Computed values

RuCo2PdSi8 in R3m by WC → density of states within about 0.4 eV of the Fermi level 0.340 states/eV per atom
Nb3O8Ta in Cmmm by r²SCAN → density of states within about 0.4 eV of the Fermi level 0.343 states/eV per atom
C7NbTa6 in R-3m, under 9 GPa pressure by RPBE → density of states within about 0.4 eV of the Fermi level 0.301 states/eV per atom
L10 FePd in P4/mmm, spins alternating (110) planes by PBEsol (remark: doubtful) → density of states within about 0.4 eV of the Fermi level 1.642 states/eV per atom
NbVN2 in P-6m2 by LDA → density of states within about 0.4 eV of the Fermi level 0.336 states/eV per atom
HfN6Ti4Zr in P3m1 by RPBE → density of states within about 0.4 eV of the Fermi level 0.390 states/eV per atom
Hf3TiNb2N6 in C2/m, -3% uniaxial strain along [001] by r²SCAN → density of states within about 0.4 eV of the Fermi level 0.340 states/eV per atom, energy relative to the unstrained cell 12.59 meV/atom, uniaxial stress, positive in tension -12.18 GPa
Ta5NbC6 in Pmmm, +0.75% biaxial strain in the (001) plane by PBEsol → density of states within about 0.4 eV of the Fermi level 0.317 states/eV per atom, energy relative to the unstrained cell 2.601 meV/atom, mean in-plane stress, positive in tension 5.191 GPa